Simulation summary

[r2SCAN meta-GGA] Ca2CuNiN2 (Pmmm): bulk modulus = 110 GPa
[r2SCAN meta-GGA] ordered TiSn0.5Si1.5 (Pmmn): bulk modulus = 111 GPa
[r2SCAN meta-GGA] Sr3Rh2 (Cmmm): bulk modulus = 34 GPa
[r²SCAN+rVV10] Na2Ba3(CN2)4 (P21/c): bulk modulus = 58 GPa
[r2SCAN meta-GGA] CaZnO2 (Pnma): bulk modulus = 109 GPa
[r2SCAN meta-GGA] Er2Rh3Si (R-3m): bulk modulus = 161 GPa
[r2SCAN meta-GGA] WO3 (P21/c): bulk modulus = 47 GPa
[r2SCAN meta-GGA] antiperovskite Ca3BiN (Pm-3m): bulk modulus = 59 GPa
[r2SCAN meta-GGA] matlockite PbClF: bulk modulus = 56 GPa
[r2SCAN meta-GGA] Co2Al3 (I4/mmm): bulk modulus = 161 GPa
[r2SCAN meta-GGA] Co5Ir (P-62m): bulk modulus = 245 GPa
[r2SCAN meta-GGA] SrHf3N4 (R-3m): bulk modulus = 214 GPa
[r2SCAN meta-GGA] Zr5MnSb2 (I4/mcm): bulk modulus = 112 GPa
[r2SCAN meta-GGA] chalcopyrite AgGaSe2: bulk modulus = 57 GPa; vs lab value: bulk modulus 59.8 GPa (chalcopyrite)
[r2SCAN meta-GGA] CuInGeS4 (I-4): bulk modulus = 44 GPa
[r2SCAN meta-GGA] Sc2MgO (P63/mmc): bulk modulus = 83 GPa
[r²SCAN+rVV10] Ti4SnSe8 (R-3m): bulk modulus = 40 GPa
[r2SCAN meta-GGA] La2PtO4 (I4/mmm): bulk modulus = 142 GPa
[r2SCAN meta-GGA] D019 Mn3Ga (P63/mmc): bulk modulus = 86 GPa
[r2SCAN meta-GGA] Ca2HfO4 (Pbca): bulk modulus = 137 GPa
[r2SCAN meta-GGA] Ga7Te10 (R32): bulk modulus = 21 GPa
[r²SCAN+rVV10] Nb5Mo (P4/mmm): bulk modulus = 192 GPa
[r2SCAN meta-GGA] double perovskite Ba2LuSbO6: bulk modulus = 149 GPa
[r2SCAN meta-GGA] Ge2Te3 (P-31m): bulk modulus = 22 GPa
[r²SCAN+rVV10] Y4SbTe3 (Pm-3m): bulk modulus = 69 GPa
[r2SCAN meta-GGA] LiYCu2Ge2 (P-3m1): bulk modulus = 93 GPa
[r2SCAN meta-GGA] Zr4N5 (I4/m): bulk modulus = 211 GPa
[r2SCAN meta-GGA] CaAl2Si2-type BaMg2As2: bulk modulus = 49 GPa
[r2SCAN meta-GGA] CaPbTi2O6 (Amm2): bulk modulus = 91 GPa
[r²SCAN+U] Zn2Fe3CrO8 (R-3m): bulk modulus = 188 GPa
[r²SCAN+rVV10] Li2SnSe3 (Cmc21): bulk modulus = 31 GPa
[DFT (PBEsol)] rock-salt YAs (Fm-3m): bulk modulus = 83 GPa